Calculated properties

r²SCAN+rVV10 predicts that Ca2LaCu2Ge2 (space group R-3m, #166) has an avg. Bader vol. (Ca) of 27.0 Å3, an avg. Bader vol. (La) of 22.4 Å3, an avg. Bader vol. (Cu) of 20.3 Å3 and an avg. Bader vol. (Ge) of 29.9 Å3.
r²SCAN gives YMnGe3 (space group P63/mmc, #194) an avg. Bader vol. (Y) of 15.9 Å3, an avg. Bader vol. (Mn) of 12.1 Å3 and an avg. Bader vol. (Ge) of 21.8 Å3.